DFT results

SnGe3 in P63mc / r2SCAN / computed gap between filled and empty levels 0.000 eV
trigonal ordered In0.5Ga0.5N in P3m1, #156 / PBEsol / computed gap between filled and empty levels 0.182 eV
monoclinic ordered In0.25Ga0.25Al0.5Sb in Pm, #6 / PBEsol / computed gap between filled and empty levels 0.190 eV / computed widest gap near the Fermi level 0.218 eV
Zn2SiO4 in I-42d, neutral Si vacancy, 28-atom cell / HSE06@PBE / computed gap between filled and empty levels 1.738 eV / net spin moment of the cell 4 μB / largest spin moment on one atom 0.469 μB
trigonal ordered W0.5Mo0.5Se0.5Te1.5 in P3m1, #156, neutral tellurium vacancy (VTe) (site 3 of 3), periodic cell with 24 atoms / HSE06@PBE / computed gap between filled and empty levels 0.595 eV
Te-I, substitutional antimony impurity (SbTe), 1 out of 27 / LDA / computed gap between filled and empty levels 0.000 eV
TiRuIrAl in Cmm2, neutral Ir-on-Ru antisite, under +3.6% of biaxial strain in the (110) plane, 32-atom cell / r2SCAN / computed gap between filled and empty levels 0.000 eV
cubic CaF2, neutral interstitial fluorine (F(i)), periodic cell with 24 atoms / PBEsol0 / computed gap between filled and empty levels 0.000 eV / net spin moment of the cell 1 μB / largest spin moment on one atom 0.520 μB
triclinic ordered In0.5Ga0.25Al0.25Sb in P1, #1, neutral aluminum vacancy (VAl), periodic cell with 32 atoms / rev-vdW-DF2 / computed gap between filled and empty levels 0.000 eV
ScBi2AlO6 in R3, Sn substituting for Bi (site 1 of 2), 1 in 6 / PBEsol / computed gap between filled and empty levels 0.000 eV
Mo4SSe3Te4 in P3m1, Bi substituting for Te (site 3 of 4), 1 in 12 / PBE+D3(BJ) / computed gap between filled and empty levels 0.000 eV
monoclinic S4 Se4 Sn3 Ti1 in Cm, #8, sulfur-site fluorine (FS) (site 2 of 3), 1 out of 8 / PBEsol / computed gap between filled and empty levels 0.000 eV